DFT results

| Formula | Symmetry | Case | Functional | Remark | Result |
|---|---|---|---|---|---|
| W⁻ + NH₃ channel in DEA to W(NH₃) in the gas phase | - | - | ωB97M-V//ωB97X-D3(BJ) | not checked against measurements | 0 K thermochemical threshold energy 0.12 eV |
| CHCCCH₂CHC on Rh(211) | - | - | rev-vdW-DF2 | - | q_Bader(ads) -0.78 e; ΔΦ_ads at an area of 1.07 nm² per adsorbate -0.58 eV; wavenumber of the stiffest harmonic adsorbate mode 3047 cm-1 |
| breaking of the silicon–silicon bond in SiH₂(OH)-Si(SiH₃)₂GeH₃ (a molecular model of SiGe) by the HF₂⁻ ion in water | - | 3 further explicit waters, etchant at 1 mol/L, associative path | ωB97M-V/C-PCM//B3LYP-D4 | this method missed its lab check | free energy of the H-transfer transition state TS4 relative to the isolated reactants at 25 °C 31.2 kJ mol⁻¹; ΔGPC relative to isolated reactants (T = 25 °C) -86.6 kJ mol⁻¹ |
| free-standing (100) film of 4 cation layers cut from body-centred tetragonal (P42/mnm) ZnO | - | indexed on a 5.5 × 5.5 × 3.3 Å cell, bare | r²SCAN+rVV10 | not checked against measurements | mean cation–anion bond length in cation layer 1 (numbered from the surface, average of the two faces) 1.917 angstrom; mean cation–anion bond length in cation layer 2 (numbered from the surface, average of the two faces) 1.960 angstrom |
| reaction CCHCH(O)CHCHC* + O* → CCHCHC(O)CHC* + OH* on the Ru(101̄5) surface | - | - | rev-vdW-DF2 | a much lower path may exist | stretched C-H bond length in the TS geometry (bond breaking) 1.46 angstrom; hydrogen-oxygen distance in the activated complex (bond being formed) 1.22 angstrom; rigid-slab imaginary frequency at the first-order saddle point, given as a positive number 1548 cm-1; net adsorbate charge at the transition state from Bader analysis -2.11 e; E_ZPE(TS) − E_ZPE(IS) -0.14 eV |
| thermal ALD of Mo on Mo(110) from MoF6, then CH3CH2I, then H2 | - | doses: 10 Pa for 2 s then 100 Pa for 10 s then 100 Pa for 10 s, with 5 s purges | a mean-field microkinetic model on RPBE//rev-vdW-DF2 (worse than guessing on published processes) | this model missed its lab check | T_low of the atomic layer deposition window, scanned from 50 to 400 °C 225 °C; high-temperature end of the ALD window for a scan from 50 to 400 °C 400 °C |
| isolated neutral V–Ag diatomic system | - | lowest electronic state found, spin-unrestricted | scalar-relativistic Hartree-Fock | unlike r2SCAN's | net unpaired electron count at an internuclear distance of 0.6 Å 4 |
| non-crystalline SrTiO₃ | - | reaction Ti-O + H2O → Ti-OH + H-O of one molecule with one Ti-O bond, at one 1.78 Å bond picked as typical, with the attacked Ti bonded to 4 O, and the leaving O to 1 Ti and 3 Sr at angles of 99°, 108° and 133° to the bond | PBE0-D3(BJ) on r²SCAN+rVV10 geometries | a learned potential made the glass; the attacked bond doesn't fully break | calculated supercell bandgap at the Γ point in the transition state 5.33 eV; calculated product-state energy gap of the cell at the Gamma point 5.13 eV |
| reaction of adsorbed Al(CH₃)₂Cl with adsorbed Ti(CH₃)Cl₃ to give adsorbed Al(CH₃)₂Cl₂ and adsorbed Ti(CH₃)Cl₂ on Al-terminated γ-TiAl(110) | - | - | optB88-vdW//rev-vdW-DF2 | this method puts whole depositions too far uphill | reaction energy at infinite separation of the adsorbed species 0.37 eV |
| solid In(CH2tBu)2(acac) (CH2tBu has SMILES CC(C)(C)[CH2-]) | - | molecular crystal, space group P-1, 2 formula units per primitive cell | rev-vdW-DF2 | - | calculated density 1.430 g/cc; lowest non-acoustic phonon frequency at the Gamma point 32 cm-1 |
| NiSi (nickel monosilicide) | Pnma | Cl at a vacancy trap on the Ni sublattice | RPBE on rescaled r²SCAN geometries | not checked against measurements; the small cell strains the interstitial, raising its energy | log₁₀ cv for 50% Cl trapping at 100 °C (cv in vacancies per host atom) -24.5; log₁₀ cv for 50% Cl trapping at 400 °C (cv in vacancies per host atom) -13.7; log₁₀ cv for 50% Cl trapping at 800 °C (cv in vacancies per host atom) -8.7 |
| third transition state in the aqueous cleavage of the Si-N bond of Si(OH)3-NHSiH3 (a cluster model of silicon nitride) by NH2OH (by its O) | - | 3 further explicit waters, etchant at 1 mol/L, associative path; at this point: Si-N breaks | ωB97M-V/SMD//B3LYP-D4 | - | Si–N(leaving group) Wiberg bond index 0.18; intrinsic atomic orbital (IAO) charge on the Si center 1.89 e; leaving N atom charge (IAO) -0.98 e |